DFT results

Task: estimate the optB86b-vdW result for bismuth tin selenide (Bi2Sn3Se6) (No. 63).
Answer: total magnetic moment per atom 0.0 μB/atom

Q: What does r²SCAN give for RhRuO4 (Cmmm)?
A: The density is 7.13 g/cm3, the energy relative to competing phases is -9 meV atom⁻¹, the crystal binding energy relative to isolated atoms is 4.95 eV atom⁻¹ and the N(E_F) is 0.24 per eV per atom.

Q: What does r2SCAN+U give for cubic perovskite strontium manganese trioxide?
A: The total magnetic moment per atom is 0.0 μB/atom.

Q: What does r2SCAN+U give for TbMnO4 (I41/amd)?
A: The cell volume per atom is 13 Å^3/atom.

Q: What does r²SCAN give for the (010) surface plane of iron germanide (Fe13Ge2) (No. 2)?
A: The electron work function is 4.3 eV.

Task: estimate the r²SCAN result for the (111) surface of ThNiGe3 (P2/m) (no spin) (remark: perhaps lowered by a distortion).
Answer: surface energy σ 0.9 J/m2

Task: estimate the r2SCAN+rVV10 result for the (100) surface plane of Mg-Ru-Sn compound MgRuSn4 (No. 140).
Answer: electron work function 4.2 eV

Task: estimate the r²SCAN result for the Zr-Ir-Ga compound Zr4IrGa (No. 97).
Answer: bulk elastic modulus 131 GPa